Q: What does HSE06+rVV10 on r²SCAN+rVV10 geometries give for one zirconium atom on free-standing monolayer 1H-MoSe2 with one molybdenum vacancy (remark: not checked against measurements; leaving the opening costs more)?
A: The penetration barrier through the sheet from the most stable site is 6.87 eV.